First-principles data

| crystal | symmetry | theory | mean atomic volume [Å³ per atom] |
|---|---|---|---|
| La2SiN3 | #64 | r2SCAN | 15 |
| SrLaMgTaO6 | #4 | r2SCAN | 13 |